Simulation summary

Crystal	Symmetry	System	Functional	Remark	Quadrupole coupling eQVzz/h of ²⁷Al [MHz]	Field-gradient asymmetry η	Net spin on the atom (in its Voronoi cell) [electrons]	Net s spin on the atom (in its PAW sphere) [electrons]	Net p spin on the atom (in its PAW sphere) [electrons]	Net d spin on the atom (in its PAW sphere) [electrons]
wurtzite AlN	P63mc	Zr on Al's site next to a vacancy of Al, charge +1, spin 3/2, about Cs symmetry, nucleus: Al with 4 N at 1.85 to 1.89 Å, 3.83 Å from the atom with the most spin, mean of 2 alike	HSE06	the ground state is unsure	-6.07	0.38	0.000	-0.003	-0.004	0.004